Computed values

Within r2SCAN, the (201) face of tetragonal LaSnO in P4/nmm is found to have a work function φ of 3.06 eV. Within r2SCAN, the (112) face of tetragonal Co2MnGe in P4/mmm is found to have a work function φ of 4.13 eV. The (110) surface of FeAl6 in Cmcm (no spin) was studied in r2SCAN, where its work function φ equals 4.49 eV. The (100) face of tetragonal Ti4N5 in I4/m was studied in r2SCAN, where its work function φ equals 4.29 eV. Within r2SCAN, the (10-10) face of hexagonal ZrTiAs2 in P63mc is found to have a work function φ of 4.21 eV. Within PBEsol, the (01-12) face of gamma-Ni31Si12 (non-spin-polarized) is found to have a work function φ of 4.88 eV. Within r2SCAN, the (01-18) surface of Hf4AuC2N in R-3m is found to have a work function φ of 3.38 eV. The (10-12) face of trigonal Ti3NbAl2 in P-3m1 was studied in r2SCAN, where its work function φ equals 4.29 eV.